Computed values

With DFT-HSE06, we obtain for a substitutional carbon dopant adjacent to a substitutional carbon dopant in germanium (Ge) (net spin 0 μB at charge 0 and 1 μB at charge -1) (remark: a lower electronic state was found; the pair isn't bound at some charges; from an extrapolated curve; such values missed their lab check) a structural relaxation energy of the q = -1 state from the atomic positions of the q = 0 state of 0.90 eV.
With DFT-HSE06, we obtain for magnesium incorporated on the copper sublattice in cuprite copper(I) oxide (net spin 1 μB at charge 0 and 0 μB at charge -1, in a metastable form at charge -1) (remark: it has rearranged away from the named sites; one charge would lose its carrier to a band; such values missed their lab check) a structural relaxation energy of the q = 0 state from the atomic positions of the q = -1 state of 0.09 eV, a S (q = 0, from the q = -1 geometry) of 5.6, an effective harmonic phonon energy of the q = 0 potential energy curve in the 0/-1 configuration coordinate diagram of 10 meV, a structural relaxation energy of the q = -1 state from the atomic positions of the q = 0 state of 0.06 eV, a S (q = -1, from the q = 0 geometry) of 4.1 and an effective harmonic phonon energy of the q = -1 potential energy curve in the 0/-1 configuration coordinate diagram of 8 meV.
Calculations on a vacancy of O in rutile SnO2 (P42/mnm) (net spin 0 μB at charge +2 and 1 μB at charge +1) with DD-r2SCAN (remark: such values missed their lab check) yield a structural relaxation energy of the q = +2 state from the atomic positions of the q = +1 state of 1.03 eV, a S (q = +2, from the q = +1 geometry) of 33, an effective harmonic phonon energy of the q = +2 potential energy curve in the +2/+1 configuration coordinate diagram of 25 meV, an effective harmonic phonon energy of the q = +1 potential energy curve in the +2/+1 configuration coordinate diagram of 24 meV and a full width at half maximum of the emission band at 0 K for hole capture at charge +1 of 0.49 eV.
With DFT-r2SCAN, we obtain for sulfur incorporated on the oxygen sublattice adjacent to zirconium incorporated on the silicon sublattice in low quartz (silica) (net spin 0 μB at charge +2 and 1 μB at charge +1, in a metastable form at charge +1) (remark: it has rearranged away from the named sites; from an extrapolated curve; such values missed their lab check) a structural relaxation energy of the q = +2 state from the atomic positions of the q = +1 state of 2.23 eV.
Calculations on manganese incorporated on the titanium sublattice in antiferrodistortive STO (net spin 3 μB at charge 0 and 4 μB at charge -1) with DD-r2SCAN (remark: depends on the cell's size; may include a distortion of the host itself; such values missed their lab check) yield a structural relaxation energy of the q = 0 state from the atomic positions of the q = -1 state of 1.29 eV, a S (q = 0, from the q = -1 geometry) of 33, an effective harmonic phonon energy of the q = 0 potential energy curve in the 0/-1 configuration coordinate diagram of 34 meV, a structural relaxation energy of the q = -1 state from the atomic positions of the q = 0 state of 1.42 eV, a S (q = -1, from the q = 0 geometry) of 34 and an effective harmonic phonon energy of the q = -1 potential energy curve in the 0/-1 configuration coordinate diagram of 37 meV.
Calculations on platinum incorporated on the indium sublattice in cubic ordered In0.75Al0.25As (P-43m, no. 215) (an ordered alloy) with DFT-HSE06 (remark: unreliable, as a larger cell changes the relaxation energy greatly) yield a reorganisation energy λ for hole capture by a centre of charge -1 of 0.21 eV and a mean phonon energy of the q → q + 1 hole-capture transition with q = -1 of 19 meV.
With DFT-r2SCAN, we obtain for antimony incorporated on the nitrogen sublattice in aluminum nitride (AlN) (net spin 0 μB at charge +4 and 1 μB at charge +3, in a metastable form at charge +3) (remark: one charge is never the lowest (negative U); the spin is unsure; a lower electronic state was found; an unsure charge correction; one charge would lose its carrier to a band; such values missed their lab check) a structural relaxation energy of the q = +4 state from the atomic positions of the q = +3 state of 0.69 eV, a S (q = +4, from the q = +3 geometry) of 30, an effective harmonic phonon energy of the q = +4 potential energy curve in the +4/+3 configuration coordinate diagram of 17 meV, a structural relaxation energy of the q = +3 state from the atomic positions of the q = +4 state of 1.32 eV, a S (q = +3, from the q = +4 geometry) of 57 and an effective harmonic phonon energy of the q = +3 potential energy curve in the +4/+3 configuration coordinate diagram of 20 meV.
With HISS, we obtain for interstitial copper in α-aluminum oxide (net spin 0 μB at charge +1 and 1 μB at charge 0) (remark: one charge is never the lowest (negative U); from an extrapolated curve; such values missed their lab check) a structural relaxation energy of the q = 0 state from the atomic positions of the q = +1 state of 2.24 eV and a S (q = 0, from the q = +1 geometry) of 43.
With HISS, we obtain for oxygen incorporated on the arsenic sublattice adjacent to interstitial hydrogen in gallium arsenide (GaAs) (net spin 0 μB at charge +2 and 1 μB at charge +1) (remark: one charge is never the lowest (negative U); such values missed their lab check) a structural relaxation energy of the q = +2 state from the atomic positions of the q = +1 state of 0.61 eV and a structural relaxation energy of the q = +1 state from the atomic positions of the q = +2 state of 0.56 eV.
With HISS, we obtain for technetium incorporated on the indium sublattice in indium phosphide (InP) (net spin 1 μB at charge +1 and 0 μB at charge 0) (remark: such values missed their lab check) a structural relaxation energy of the q = +1 state from the atomic positions of the q = 0 state of 0.11 eV, a S (q = +1, from the q = 0 geometry) of 5.2, an effective harmonic phonon energy of the q = +1 potential energy curve in the +1/0 configuration coordinate diagram of 19 meV, a structural relaxation energy of the q = 0 state from the atomic positions of the q = +1 state of 0.12 eV, a S (q = 0, from the q = +1 geometry) of 5.2 and an effective harmonic phonon energy of the q = 0 potential energy curve in the +1/0 configuration coordinate diagram of 20 meV.
With DFT-r2SCAN, we obtain for antimony incorporated on the hafnium sublattice in ordered Hf0.5Zr0.5O2 (Pc, no. 7) (net spin 0 μB at charge -3 and 1 μB at charge -4, in a metastable form at charge -4) (remark: one charge is never the lowest (negative U); the same atoms are lower as another defect; one charge would lose its carrier to a band; such values missed their lab check) a structural relaxation energy of the q = -3 state from the atomic positions of the q = -4 state of 1.43 eV, a S (q = -3, from the q = -4 geometry) of 49, an effective harmonic phonon energy of the q = -3 potential energy curve in the -3/-4 configuration coordinate diagram of 25 meV and an effective harmonic phonon energy of the q = -4 potential energy curve in the -3/-4 configuration coordinate diagram of 24 meV.
Calculations on nitrogen incorporated on the carbon sublattice adjacent to a vacant carbon site in 4H-silicon carbide (on the hexagonal site of C and the quasi-cubic site of C, net spin 0 μB at charge +3 and 1 μB at charge +2, in a metastable form at charge +2) with DFT-r2SCAN (remark: the pair isn't bound at some charges; such values missed their lab check) yield a structural relaxation energy of the q = +3 state from the atomic positions of the q = +2 state of 0.57 eV, a S (q = +3, from the q = +2 geometry) of 13, an effective harmonic phonon energy of the q = +3 potential energy curve in the +3/+2 configuration coordinate diagram of 40 meV, a structural relaxation energy of the q = +2 state from the atomic positions of the q = +3 state of 0.53 eV, a S (q = +2, from the q = +3 geometry) of 12 and an effective harmonic phonon energy of the q = +2 potential energy curve in the +3/+2 configuration coordinate diagram of 39 meV.
With DFT-r2SCAN, we obtain for P on N's site next to interstitial Ga in wurtzite GaN (P63mc) (net spin 0 μB at charge +3 and 1 μB at charge +2, in a metastable form at charge +3) (remark: one charge is never the lowest (negative U); such values missed their lab check) a structural relaxation energy of the q = +3 state from the atomic positions of the q = +2 state of 0.78 eV, a S (q = +3, from the q = +2 geometry) of 31, an effective harmonic phonon energy of the q = +3 potential energy curve in the +3/+2 configuration coordinate diagram of 21 meV, a structural relaxation energy of the q = +2 state from the atomic positions of the q = +3 state of 0.63 eV, a S (q = +2, from the q = +3 geometry) of 29 and an effective harmonic phonon energy of the q = +2 potential energy curve in the +3/+2 configuration coordinate diagram of 17 meV.
With r2SCAN+rVV10 with HSE06 band edges, we obtain for interstitial H in alpha-As2Te3 (C2/m) (remark: a lower state may be missing; unreliable, as a larger cell changes the relaxation energy greatly; this method missed its lab check on levels) a lattice relaxation energy for electron capture by the 0 charge state of 0.13 eV.
With DFT-r2SCAN, we obtain for a substitutional gold dopant in cubic carbon (C) (Fd-3m, no. 227) (net spin 2 μB at charge +1 and 3 μB at charge 0) (remark: the spin is unsure; such values missed their lab check) a structural relaxation energy of the q = +1 state from the atomic positions of the q = 0 state of 0.15 eV, a S (q = +1, from the q = 0 geometry) of 4.2, an effective harmonic phonon energy of the q = +1 potential energy curve in the +1/0 configuration coordinate diagram of 35 meV, a structural relaxation energy of the q = 0 state from the atomic positions of the q = +1 state of 0.15 eV, a S (q = 0, from the q = +1 geometry) of 4.4 and an effective harmonic phonon energy of the q = 0 potential energy curve in the +1/0 configuration coordinate diagram of 34 meV.
Calculations on an oxygen interstitial in magnesium oxide (MgO) (net spin 1 μB at charge -1 and 0 μB at charge -2) with DD-r2SCAN (remark: one charge is never the lowest (negative U); such values missed their lab check) yield a structural relaxation energy of the q = -1 state from the atomic positions of the q = -2 state of 2.60 eV and a structural relaxation energy of the q = -2 state from the atomic positions of the q = -1 state of 2.93 eV.
Calculations on manganese incorporated on the zirconium sublattice in baddeleyite (zirconium dioxide) (net spin 1 μB at charge +2 and 2 μB at charge +1) with DFT-HSE06 (remark: the spin is unsure; may be a broken-symmetry spin state; such values missed their lab check) yield a structural relaxation energy of the q = +2 state from the atomic positions of the q = +1 state of 0.92 eV, a S (q = +2, from the q = +1 geometry) of 23, an effective harmonic phonon energy of the q = +2 potential energy curve in the +2/+1 configuration coordinate diagram of 32 meV, a structural relaxation energy of the q = +1 state from the atomic positions of the q = +2 state of 1.01 eV, a S (q = +1, from the q = +2 geometry) of 23 and an effective harmonic phonon energy of the q = +1 potential energy curve in the +2/+1 configuration coordinate diagram of 38 meV.
With DFT-HSE06, we obtain for Mg on Si's site next to interstitial H in β-Si3N4 (P63/m) (net spin 1 μB at charge -2 and 0 μB at charge -3) (remark: one charge is never the lowest (negative U); it has rearranged away from the named sites; the pair isn't bound at some charges; such values missed their lab check) a structural relaxation energy of the q = -2 state from the atomic positions of the q = -3 state of 1.96 eV and a structural relaxation energy of the q = -3 state from the atomic positions of the q = -2 state of 1.92 eV.
Calculations on C on O's site next to a vacancy of O in monoclinic HfO2 (P21/c) (on the O site with 4 Hf neighbours at a mean 2.20 Å and the O site with 3 Hf neighbours at a mean 2.08 Å, net spin 1 μB at charge -1 and 0 μB at charge -2, in a metastable form at charge -2) with DFT-r2SCAN (remark: such values missed their lab check) yield a structural relaxation energy of the q = -1 state from the atomic positions of the q = -2 state of 0.92 eV, a S (q = -1, from the q = -2 geometry) of 31, an effective harmonic phonon energy of the q = -1 potential energy curve in the -1/-2 configuration coordinate diagram of 23 meV, a structural relaxation energy of the q = -2 state from the atomic positions of the q = -1 state of 0.81 eV, a S (q = -2, from the q = -1 geometry) of 28 and an effective harmonic phonon energy of the q = -2 potential energy curve in the -1/-2 configuration coordinate diagram of 22 meV.
Calculations on ruthenium incorporated on the indium sublattice in bixbyite indium(III) oxide (on the In site with 6 O neighbours at a mean 2.18 Å, net spin 2 μB at charge +1 and 1 μB at charge 0) with DFT-HSE06 (remark: such values missed their lab check) yield a structural relaxation energy of the q = +1 state from the atomic positions of the q = 0 state of 0.73 eV, a S (q = +1, from the q = 0 geometry) of 14, an effective harmonic phonon energy of the q = +1 potential energy curve in the +1/0 configuration coordinate diagram of 48 meV, a structural relaxation energy of the q = 0 state from the atomic positions of the q = +1 state of 0.73 eV, a S (q = 0, from the q = +1 geometry) of 14 and an effective harmonic phonon energy of the q = 0 potential energy curve in the +1/0 configuration coordinate diagram of 45 meV.
Calculations on rhodium incorporated on the gallium sublattice in gallium phosphide (GaP) (net spin 3 μB at charge -1 and 2 μB at charge -2) with DFT-HSE06 (remark: such values missed their lab check) yield a structural relaxation energy of the q = -1 state from the atomic positions of the q = -2 state of 0.20 eV, a S (q = -1, from the q = -2 geometry) of 11, an effective harmonic phonon energy of the q = -1 potential energy curve in the -1/-2 configuration coordinate diagram of 16 meV, a structural relaxation energy of the q = -2 state from the atomic positions of the q = -1 state of 0.19 eV, a S (q = -2, from the q = -1 geometry) of 11 and an effective harmonic phonon energy of the q = -2 potential energy curve in the -1/-2 configuration coordinate diagram of 16 meV.
With DFT-r2SCAN, we obtain for chromium incorporated on the boron sublattice in cubic boron nitride (BN) (F-43m, no. 216) (net spin 3 μB at charge 0 and 4 μB at charge -1) (remark: such values missed their lab check) a structural relaxation energy of the q = 0 state from the atomic positions of the q = -1 state of 0.52 eV, a S (q = 0, from the q = -1 geometry) of 6.9, an effective harmonic phonon energy of the q = 0 potential energy curve in the 0/-1 configuration coordinate diagram of 61 meV, a structural relaxation energy of the q = -1 state from the atomic positions of the q = 0 state of 0.50 eV, a S (q = -1, from the q = 0 geometry) of 6.6 and an effective harmonic phonon energy of the q = -1 potential energy curve in the 0/-1 configuration coordinate diagram of 62 meV.
Calculations on germanium incorporated on the yttrium sublattice in cubic yttria (on the Y site with 6 O neighbours at a mean 2.28 Å, net spin 1 μB at charge -2 and 0 μB at charge -3) with HISS (remark: such values missed their lab check) yield a structural relaxation energy of the q = -2 state from the atomic positions of the q = -3 state of 0.98 eV, a S (q = -2, from the q = -3 geometry) of 23, an effective harmonic phonon energy of the q = -2 potential energy curve in the -2/-3 configuration coordinate diagram of 36 meV, a structural relaxation energy of the q = -3 state from the atomic positions of the q = -2 state of 0.95 eV, a S (q = -3, from the q = -2 geometry) of 23 and an effective harmonic phonon energy of the q = -3 potential energy curve in the -2/-3 configuration coordinate diagram of 35 meV.
With DFT-r2SCAN, we obtain for interstitial hydrogen in α-quartz germania (net spin 0 μB at charge +1 and 1 μB at charge 0) (remark: one charge is never the lowest (negative U); from an extrapolated curve; such values missed their lab check) a structural relaxation energy of the q = 0 state from the atomic positions of the q = +1 state of 1.88 eV and a S (q = 0, from the q = +1 geometry) of 82.